[r2SCAN+D4] SbSBrCl₆ (Fmm2): magnetic moment = 0.0 μB per atom
[PBE] lead aluminate (Cm): volumetric mass density = 5.45 g/cc, energy relative to competing phases = 39 meV atom⁻¹, energy of cohesion = 5.61 eV/atom [observed: PbAl2O4 (P21): density 5640 kg/m³]
[r²SCAN] KPdO₃ (R-3): ratio of O(p) PDOS to total DOS at EF = 72 %
[r²SCAN] VWC (P3m1): shear modulus G = 169 GPa, E = 424 GPa
[r²SCAN] InVMoO₇ (R3m): volumetric mass density = 2.94 g/cc, energy relative to competing phases = 24 meV atom⁻¹, energy of cohesion = 5.43 eV/atom
[PBE] CeRhAl₄Si₂ (P4/mmm): cell volume per atom = 18 Å3/atom
[r2SCAN+rVV10] KNbO₂ (R-3m): computed band gap = 1.6 eV
[r2SCAN+U] Ac8Co7TeO24 (R-3): volumetric mass density = 8.96 g/cc, energy relative to competing phases = -21 meV atom⁻¹, density of states at the Fermi level = 0.09 per eV per atom
[r2SCAN+rVV10] CuZn₂AlPo₄ (I-42m): formation energy per atom = -0.2 eV/atom
[r²SCAN] CuMn2Ge2O6(OH)4 (P21/c): volumetric mass density = 4.78 g/cc, energy of cohesion = 4.43 eV/atom
[r2SCAN+rVV10] Na₃Sn₂C₁₆ (C2/m): computed band gap = 0.0 eV
[r²SCAN] NaCu₂S₂ (I4/mmm): computed band gap = 0.0 eV
[r²SCAN] Li2MnAgP2 (P42/mcm): magnetic moment = 0.0 μB per atom
[HSE06] CdZnS2 (Pmc21): computed band gap = 2.7 eV
[r2SCAN+rVV10] PbCdIn₂Te₄ (R3m): cell volume per atom = 33 Å3/atom
[r²SCAN] RbAuF₂ (Pa-3): computed band gap = 3.9 eV